Simulation summary

| Compound | Space group | Case | Theory | Remark | Result |
|---|---|---|---|---|---|
| RhSi | Pnma | Co on Rh's site, rich limits set by the pure elements or spontaneous vacancies, ignoring other compounds | optB86b-vdW on r2SCAN geometries | not checked against measurements | heat of solution of bulk cobalt at the Rh-rich limit 0.76 eV; heat of solution of bulk cobalt at the Si-rich limit -0.81 eV |
| niobium diboride | P6/mmm | Ca-on-Nb substitution | RPBE on r2SCAN geometries | not checked against measurements | defect formation energy of dissolved Ca, chemical potentials fixed by bulk Ca and bulk Nb 1.20 eV |
| Ta5N6 | P63/mcm | interstitial Hf | r2SCAN meta-GGA | not checked against measurements; the ideal crystal is unstable in this method; it pushes an atom of Ta off its site | heat of solution of Hf from bulk hafnium -0.28 eV |
| RhAl | Pm-3m | Co on Al's site, rich limits set by the pure elements or spontaneous vacancies, ignoring other compounds | RPBE on r2SCAN geometries | not checked against measurements | heat of solution of bulk cobalt at the Rh-rich limit 0.20 eV; heat of solution of bulk cobalt at the Al-rich limit 1.78 eV |